Simulation summary

With HISS, we obtain for interstitial H near the interface of pseudomorphic Si0.5Ge0.5 on Si(001) (4.1 Å into the Si from interface 1, bonded to 2 Si at charge +1, bonded to 1 Si at charge -1) (remark: one site in one model; shallow levels aren't counted) a charge state with minimum formation energy at the Si₀.₅Ge₀.₅ VBM of 1 e and a q (EF at Si₀.₅Ge₀.₅ CBM) of -1 e.